Q: What does ωB97X-D3(BJ) give for the transition state of the gas-phase silylation Ru(MeCp)2 + SiH4 → Ru(MeCp)(SiH3) + MeCpH (singlet path, step 2 of 2; MeCpH: 1-methylcyclopentadiene)?
A: The Ru–C distance (bond broken in the reaction) is 2.05 Å, the MBO(Ru–C) for the bond broken during the reaction is 1.68, the H–Si distance (bond broken in the reaction) is 2.37 Å, the MBO(H–Si) for the bond broken during the reaction is 0.13, the r(Ru–Si) for the bond made in the reaction is 2.36 Å and the Mayer bond order of the Ru–Si bond formed in the reaction is 0.84.

Q: What does RPBE//rev-vdW-DF2 give for adsorbed SiH3OC(CH3)(CHC(CH3)(O)) on Mo(111) (remark: the same calculation in rev-vdW-DF2 missed its lab check on binding energies; a lower, chelated state may have been missed)?
A: The G_ads (harmonic), 10 Pa, 200 °C is -0.37 eV, the G_ads (harmonic), 10 Pa, 300 °C is -0.05 eV and the G_ads (harmonic), 10 Pa, 400 °C is 0.26 eV.